| formula | space group | system | theory | remark | result |
|---|---|---|---|---|---|
| 4H-SiC | P63mc | Cl on C's site next to interstitial H, 4H polytype, charge +1, spin 1/2, on the quasi-cubic site of C, about C1 symmetry, nucleus: Si with 3 C at 1.83 Å, 1 Cl at 2.51 Å and 2 Si at 2.61 to 2.62 Å, with the most spin | DFT-HSE06 | the isotropic part lacks core polarization | isotropic ²⁹Si hyperfine parameter A_iso -134 MHz; ²⁹Si anisotropic hyperfine parameter b (with A∥ = a + 2b) -50.3 MHz |
| amorphous indium gallium zinc oxide with an atomic ratio of In:Ga:Zn = 4:2:3 | - | H atom (neighbours In at 1.74 Å (which has 4 O), In at 2.38 Å (6 O); nearest O at 2.38 and 2.73 Å) at interstitial H (charge -1; as H on metal; nearest metals In at 1.7 Å, In at 2.4 Å, In at 3.1 Å, Zn at 3.3 Å and Zn at 3.6 Å) | HSE06 on r2SCAN geometries | such values missed their lab check, which had only other elements; a learned potential made the glass; usually not the lowest form at this charge | C_Q(²H) 0.055 MHz; electric field gradient asymmetry parameter 0.26 |
| amorphous SiO2 with a surface OH density of 4.1 nm⁻² | - | N atom (in a molecule with no bond to the surface; bonded to 3 H; accepting an H bond from O, donating an H bond to O) of intact adsorbed NH3, adsorbate coverage of 0.69 per nm² | PBEsol ΔSCF on r2SCAN+rVV10 geometries | not checked against measurements; one small patch, and a learned potential made the glass; the surface is metastable, as it has a lower form | XPS chemical shift of N 1s vs. N bonded to 3 H in NH3(g) 0.07 eV |
| the gas-phase dissociative electron attachment e⁻ + LaCl2(NHMe) → LaCl(NHMe)⁻ + Cl | - | - | CCSD(T)//ωB97X-D3(BJ) | not checked against measurements | minimum energy thermochemically required for the reaction at 0 K 4.26 eV |
| polar o-phase ZrO2:Ce (12.5% of cations) with the Ce atoms clustered on neighbouring sites | - | Zr28Ce4O64 supercell, zero stress | DFT-r2SCAN | - | a 5.321 Å; b lattice parameter 5.125 Å; c-axis lattice parameter 5.155 Å |
| OH-terminated amorphous HfO2 (6.7 OH nm⁻²) | - | reaction O-H* + ZrCp(NMe2)3 → O-Zr(C5H5)(NMe2)2* + HNMe2 (ZrCp(NMe2)3 = (cyclopentadienyl)tris(dimethylamido)zirconium), in-plane cell area 1.19 nm² | r2SCAN+rVV10 | one patch of a glass that a learned potential made | length of the new Zr-O bond in the product 2.26 Å |
| O3 on NH2/NH-covered amorphous Si3N4 (4.3 and 4.3 per nm², respectively) | - | associative (non-dissociative) adsorption at 0.86 nm⁻² | HSE06-D3//r2SCAN+rVV10 | not checked against measurements; one small patch, and a learned potential made the glass; the surface is metastable, as it has a lower form; at best metastable, as a reacted form is lower in r2SCAN+rVV10 | binding energy to the surface (negative if bound) -1.35 eV |
| CHC* → CH* + C* on Si-terminated Mo3Si(110) | - | - | r2SCAN+rVV10//rev-vdW-DF2 | not checked against measurements | energy change of the surface reaction, each species adsorbed on its own 0.97 eV |
| Ni-doped polar orthorhombic Hf0.5Zr0.5O2 (Pca2₁) with Ni on 6.25% of cation sites and charge-compensating vacancies on 3.12% of O sites | - | mechanically free, single SQS configuration Hf15Zr15Ni2O62, uniform polarization flip, spacer layers turn polar and polar layers turn into spacers | DFT-PBEsol | the same calculation in r2SCAN+rVV10 missed its lab check; real films switch at far lower fields | forward-switching intrinsic Ec, from the steepest gradient of the energy–polarization path 10.3 MV/cm; intrinsic Ec from the steepest slope of the path (backward) 6.7 MV/cm |
| a-In-Zn-O (cation ratio In:Zn = 2:1) | - | O atom (bonded to 4 In; 3.94 Å from the defect) at interstitial H (charge +1; as a hydroxyl; nearest metals Zn at 2.4 Å, Zn at 2.5 Å, In at 2.6 Å, In at 2.7 Å and In at 2.9 Å) | DFT-r2SCAN | not checked against measurements; a learned potential made the glass; without the cell's charged background, about 0.2 eV higher per unit of positive charge; with the core hole its sign may differ | O 1s binding energy shift without final-state effects, relative to the O average in the defect-free film -0.23 eV; change in the atom's initial-state O 1s binding energy on introducing the defect 0.17 eV |
| short-circuited CoSi2(111)/HfO2(111)/CoSi2(111) capacitor with a ferroelectric Pca2_1 film and Si-terminated electrodes | - | tFE = 6 cation layers, CoSi2 (fluorite type) strained to match the FE, single domain, abrupt electrode/FE interfaces, P = 0 for cubic fluorite | r2SCAN+rVV10 | not checked against measurements | minor principal strain imposed on the electrode to fit the film (positive in tension) -5.3 %; electrode ε1 (higher principal value, matched to film, tensile +) -2.8 % |
| reaction SiI3CH3(a) → SiI2CH3(a) + I(a) on PtSi(011), Si termination, b < a < c axis convention | - | - | RPBE//rev-vdW-DF2 | the reactant is unbound in this method, so this means little | transition-state energy relative to the adsorbed reactant 0.30 eV |
| gaseous ScCl2⁻ | - | singlet, anion of: scandium dichloride | PBE0-D3(BJ)//ωB97X-D3(BJ) | - | E(triplet) − E(singlet) 0.14 eV |
| cubic tantalum | Im-3m | Ti_Ta | DFT-PBEsol | this method missed its lab check | ΔE^f (hydrostatic, ΔV/V0 = -1.5%) -25 meV; ΔE^f (hydrostatic, ΔV/V0 = +1.5%) 21 meV; formation energy relative to the unstrained crystal at -2% biaxial strain in the (110) plane -46 meV; formation energy relative to the unstrained crystal at +2% biaxial strain in the (110) plane 15 meV; formation energy relative to the unstrained crystal at -1% strain under [100] uniaxial stress -6 meV; formation energy relative to the unstrained crystal at +1% strain under [100] uniaxial stress 3 meV |
| neutral Sb atom interacting with a neutral Hf atom in vacuum | - | most stable electronic state found | scalar-relativistic r2SCAN | - | ε_HOMO(R = 0.9 Å) -5.06 eV; ε_HOMO(R = 1 Å) -4.30 eV; ε_HOMO(R = 1.1 Å) -4.90 eV; ε_HOMO(R = 1.2 Å) -4.94 eV; ε_HOMO(R = 1.3 Å) -4.46 eV; ε_HOMO(R = 1.4 Å) -3.86 eV |
| the reactant complex of the gas-phase protolysis Zn(CH3)2 + N2H4 → Zn(NH2NH)(CH3) + CH4 | - | singlet | PW6B95-D3(BJ)//ωB97X-D3(BJ) | not checked against measurements | ΔH_298 with respect to the isolated reactants -32.4 kJ/mol |